DFT results

formula  case  functional  remark  thermodynamically stable charge state with E_F at the 4H-SiC valence band maximum [e]  stable charge state for E_F at the 4H-SiC conduction band minimum [e]
C dangling bond (backed by three Si) near the interface of nitrided SiO2 on 4H-SiC(11-20)  0.8 Å into the 4H-SiC from interface 1  DFT-HSE06  one site in one model; shallow levels aren't counted  0.00  -1